First-principles data

* TiAg$_{2}$Cu$_{2}$Te$_{4}$ in No. 5: PET-OMat-S (machine-learned potential) formation enthalpy -0.29 eV atom⁻¹